formula & symmetry & case & theory & remark & result \\
\hline
F atom adsorbed on the surface of a freestanding 1T-PtS$_{2}$ monolayer & - & - & rev-vdW-DF2 & - & stable charge state at midgap Fermi level 0.00 e \\
wurtzite GaN doped with 8.33% Y on the cation sites & - & (0001) film, ε$_{xx}$ = ε$_{yy}$ = 0%, single SQS cell (Ga$_{44}$Y$_{4}$N$_{48}$), single ferroelectric domain & r2SCAN+rVV10 & not checked against measurements & elastic stiffness C$_{11}$ 322 GPa; elastic stiffness C$_{12}$ 137 GPa; elastic stiffness C$_{13}$ 109 GPa; elastic stiffness C$_{33}$ 333 GPa; elastic stiffness C$_{44}$ 86 GPa \\
gas-phase oxidative addition IrCp(CO) + H2 → IrH2Cp(CO) & - & - & r2SCAN-D4//ωB97X-D3(BJ) & the same calculation in ωB97M-V missed its lab check on transition metals' reaction enthalpies; strong spin-orbit coupling is left out & reaction enthalpy ΔH$_{r}$ (298 K) -240.6 kJ/mol \\
near-interface V_O in a Hf$_{0.5}$Zr$_{0.5}$O$_{2}$/SiO$_{2}$/Si(001) heterostructure & - & 0.8 Å into the amorphous SiO2 from interface 3, the second interface of SiO2 with Hf0.5Zr0.5O2, at a site bonded to 1 Hf + 1 Si + 1 Zr & TASK & one site in one model; shallow levels aren't counted; the defect moves or rebonds away from this site & stable charge state throughout the Si band gap 0.00 e \\
amorphous HfO$_{2}$ with 6.7 OH/nm² & - & reaction Ru(cymene)(chd) → Ru(cymene)* + chd (Ru(cymene)(chd) = (1,3-cyclohexadiene)(p-cymene)ruthenium), A = 1.19 nm² per cell & r2SCAN+rVV10 & this method missed its lab check on barriers; a lower path may exist; crowded by its periodic images; one patch of a glass that a learned potential made & energy barrier with respect to the adsorbed state 3.30 eV; transition-state energy relative to the separated reactants 1.85 eV \\
amorphous In-Ga-Zn oxide (In:Ga:Zn = 2:3:1) & - & In atom (bonded to 5 O; 3.18 Å from the defect) at interstitial H (charge -1; as a hydroxyl; nearest metals Zn at 2.5 Å, Ga at 2.6 Å, In at 2.8 Å, In at 2.9 Å and In at 3.0 Å) & HSE06 on r2SCAN geometries & such values missed their lab check, which had only other elements; a learned potential made the glass; metals trap two of the electrons, and in HSE06 such forms are almost never as stable as charge +1; includes a lasting rearrangement of the glass & ¹¹⁵In quadrupolar coupling constant C_Q -335 MHz \\
interstitial H in amorphous In-Ga-Sn oxide (In:Ga:Sn = 4:1:1) & - & charge +1, as a hydroxyl whose O is bonded to In at 2.20 Å, In at 2.28 Å, In at 2.34 Å, with the next O 1.65 Å from H & r2SCAN & a learned potential made the glass; this method's wavenumbers just missed their lab check & harmonic ν(O-H) 3092 cm⁻¹; bond length d(O-H) 0.993 Å; Bader charge on H 0.60 e \\
silver at the Σ13 (510)[001] symmetric tilt boundary of face-centered cubic Cu & - & areal solute density 1/0.98 nm⁻² & r2SCAN & only its sign was checked against measurements & change in ideal work of separation per segregant atom, Rice-Wang thermodynamic model, segregant at its most favourable site on either fracture surface (negative if embrittling) 0.03 eV; ΔW$_{sep}$ (solute at its lowest-energy fracture-surface site) 0.00 J/m2 \\
platinum cluster (n = 6) on a bare TaC(100) substrate & - & not reacted with the substrate & PBEsol & the same calculation in r2SCAN+rVV10 missed its lab check & energy of the heaped or upright form less the flat-lying form -0.10 eV \\
wurtzite AlN & P63mc & interstitial B, charge +3, no free-carrier scattering, 1e20 defects/cm³ & PBEsol (partly with r2SCAN force constants) + T-matrix and Boltzmann transport & the same calculation in r2SCAN missed its lab check on dopants that give free carriers; the defect's scattering is probably a little low; from a small supercell, whose images affect the defect strongly & mean phonon-defect scattering rate τ⁻¹ at 2 THz from the force-constant perturbation V$_{K}$ alone 0.91 ns⁻¹; mean phonon-defect scattering rate τ⁻¹ at 3 THz from the force-constant perturbation V$_{K}$ alone 6.3 ns⁻¹; mean phonon-defect scattering rate τ⁻¹ at 4 THz from the force-constant perturbation V$_{K}$ alone 36 ns⁻¹; mean phonon-defect scattering rate τ⁻¹ at 6 THz from the force-constant perturbation V$_{K}$ alone 170 ns⁻¹; mean phonon-defect scattering rate τ⁻¹ at 8 THz from the force-constant perturbation V$_{K}$ alone 190 ns⁻¹; mean phonon-defect scattering rate τ⁻¹ at 12 THz from the force-constant perturbation V$_{K}$ alone 180 ns⁻¹ \\
α-cristobalite SiO2(101) with 4.9 single silanols per nm² & - & Hf atom (in C3H11HfO6Ti; bonded to 4 O, and to 2 O of the surface) of the adsorbed product of the step Hf-O-H* + Ti(OMe)4 → Hf-O-Ti(OMe)3* + MeOH (earlier: HfCl4 binds at O-H and loses Cl as HCl, then H2O replaces the grafted group's Cl with OH, releasing HCl (three times)), coverage 0.61 per nm² & r2SCAN on r2SCAN+rVV10 geometries & the product may have lower forms & Hf Bader charge (ground state) 2.65 e; q$_{Bader}$(Hf) with the core hole (hole charge included) 2.82 e; increase in the adsorbate's Bader electron population with the core hole (an overestimate of the charge transfer) 0.27 \\
SiMe3Cl adsorbed on bare rutile TiO2(110) & - & coverage 0.87 per nm², reacted: split into SiC3H9 (on O) and Cl (on Ti), 1 Si-Cl bond opened & ωB97M-V//r2SCAN+rVV10 & not checked against measurements; depends on the slab's thickness; other products may be lower & reactive adsorption energy E$_{ads}$ vs. gas-phase adsorbate (more negative = stronger binding) -1.85 eV \\
amorphous indium gallium zinc oxide with an atomic ratio of In:Ga:Zn = 4:2:3 & - & O atom (bonded to 3 In and 1 Zn; 2.65 Å from the defect) at interstitial H (charge -1; as H on metal; nearest metals Ga at 1.6 Å, Zn at 2.0 Å, In at 2.7 Å, Zn at 3.0 Å and Zn at 3.3 Å) & r2SCAN & not checked against measurements; a learned potential made the glass; usually not the lowest form at this charge; without the cell's charged background, about 0.2 eV higher per unit of positive charge; with the core hole its sign may differ & initial-state chemical shift of the O 1s binding energy from its mean in the defect-free film -0.47 eV; initial-state oxygen 1s core-electron binding energy minus that of the same atom without the defect -0.17 eV \\
wurtzite Al$_{0.75}$Sc$_{0.25}$N co-doped with Zn on 4.17% of cation sites and O on 4.17% of anion sites & - & stress-free, Al$_{34}$Sc$_{12}$Zn$_{2}$N$_{46}$O$_{2}$ SQS supercell, one configuration, monodomain & LDA & not checked against measurements & e33 piezoelectric coefficient 2.48 C/m²; e31 piezoelectric coefficient -0.76 C/m²; e15 piezoelectric coefficient -0.31 C/m²; e31,f piezoelectric coefficient of a substrate-clamped film -2.21 C/m² \\
β-Si$_{3}$N$_{4}$ & P6$_{3}$/m & Hf-Mg pair (Hf$_{\mathrm{Si}}$–Mg$_{\mathrm{Si}}$), charge -2, C1 but nearly Cs symmetry, local vibrational mode: the 3rd highest of 4, mostly of atoms other than the defect's Mg & r2SCAN & may lie within the host's longitudinal optical band & fraction of the mode's kinetic energy on one N atom 1.93 Å from the defect Mg atom 0.66; fractional contribution to the mode kinetic energy from a Si atom in the neighbourhood of the defect 0.13; fraction of the mode's kinetic energy on one N atom 1.91 Å from the defect Mg atom 0.02 \\
intermediate species in the gas-phase formation of Rh(SiH2Cl)Cl2 from RhCl3 and SiH2 via insertion & - & spin singlet, original and newly formed bonds coexisting & ωB97X-D3(BJ) & - & sum of Hirshfeld atomic charges Σq over the fragment from reactant 1 -0.21 e \\